Calculated properties

compound	space group	theory	result
vanadium diselenide	P-3m1	r2SCAN+rVV10	layer exfoliation energy 22.7 meV Å⁻²; exfoliation energy per atom 76 meV per atom; monolayer density of states at the Fermi level 0.37 per eV per atom; single-layer work function Φ 5.32 eV; net magnetisation M of the isolated layer 1.06 μB per formula unit
Ge₂IrTe₂Se₂	C2/m	r2SCAN+rVV10	layer exfoliation energy 30.7 meV Å⁻²; exfoliation energy per atom 95 meV per atom; monolayer density of states at the Fermi level 0.64 per eV per atom; single-layer work function Φ 5.70 eV; overall nucleus-to-nucleus thickness of the 2D sheet 6.25 angstrom
SrMnC (strontium manganese carbide)	P4/nmm	r2SCAN+rVV10	layer exfoliation energy 85.1 meV Å⁻²; exfoliation energy per atom 172 meV per atom; monolayer density of states at the Fermi level 0.33 per eV per atom; single-layer work function Φ 3.34 eV; net magnetisation M of the isolated layer 1.37 μB per formula unit
YS₂Br₂	P-1	r2SCAN+rVV10	layer exfoliation energy 10.8 meV Å⁻²; exfoliation energy per atom 53 meV per atom; monolayer ionization potential 6.71 eV; E_vac − E_CBM (monolayer) 4.98 eV
TaBSe	R-3m	r2SCAN+rVV10	layer exfoliation energy 25.8 meV Å⁻²; exfoliation energy per atom 39 meV per atom; monolayer density of states at the Fermi level 0.16 per eV per atom; single-layer work function Φ 4.89 eV; overall nucleus-to-nucleus thickness of the 2D sheet 6.63 angstrom
cobalt(II) hexafluoroantimonate	P-1	r2SCAN+U+rVV10	layer exfoliation energy 18.3 meV Å⁻²; exfoliation energy per atom 29 meV per atom; monolayer ionization potential 9.60 eV; E_vac − E_CBM (monolayer) 5.64 eV
C₂₂H₁₈CoN₂O₁₀	P-1	r2SCAN+rVV10	layer exfoliation energy 20.8 meV Å⁻²; exfoliation energy per atom 60 meV per atom; exfoliation energy without layer relaxation 31.6 meV Å⁻²; monolayer ionization potential 4.74 eV; E_vac − E_CBM (monolayer) 3.64 eV
SrLaRh	R-3m	r2SCAN+rVV10	layer exfoliation energy 48.4 meV Å⁻²; exfoliation energy per atom 244 meV per atom; interlayer binding energy for an energetically more favourable stacking 52.0 meV Å⁻²; monolayer density of states at the Fermi level 0.96 per eV per atom; work function difference ΔΦ between the two faces of the monolayer 0.12 eV
CaIF	P4/nmm	r2SCAN+rVV10	layer exfoliation energy 14.7 meV Å⁻²; exfoliation energy per atom 39 meV per atom; monolayer ionization potential 6.75 eV
Bi(TeO₃)I	P2₁/c	r2SCAN+rVV10	layer exfoliation energy 20.0 meV Å⁻²; exfoliation energy per atom 47 meV per atom; monolayer ionization potential 6.54 eV
bismuth thiophosphate	P2₁/c	r2SCAN+rVV10	layer exfoliation energy 14.0 meV Å⁻²; exfoliation energy per atom 50 meV per atom; monolayer ionization potential 6.78 eV; E_vac − E_CBM (monolayer) 4.38 eV
Pd₂ZrTe₃ (palladium zirconium telluride)	P2₁/m	r2SCAN+rVV10	layer exfoliation energy 26.5 meV Å⁻²; exfoliation energy per atom 102 meV per atom; monolayer density of states at the Fermi level 0.78 per eV per atom; single-layer work function Φ 5.21 eV; overall nucleus-to-nucleus thickness of the 2D sheet 3.97 angstrom